Calculations on ZnAgCuSiSTe3 [P1] (+1.6% (001) biaxial strain) with MACE-MPA-0 (machine-learned potential) (remark: without LO-TO splitting) yield a highest zone-center phonon frequency of 378 cm-1.

With SevenNet-l3i5 (machine-learned potential), we obtain for CuCaF4 [P2_1/c] (remark: without LO-TO splitting) a highest zone-center phonon frequency of 478 cm-1.

Calculations on AlCoMn2 [F-43m] (-3% (110) biaxial strain) with PET-OMat-S+D3(BJ) (machine-learned potential) (remark: without LO-TO splitting) yield a highest zone-center phonon frequency of 428 cm-1.

Calculations on SnZnBa2 [Fm-3m] with PBEsol+D3(BJ) (remark: without LO-TO splitting) yield a highest zone-center phonon frequency of 117 cm-1.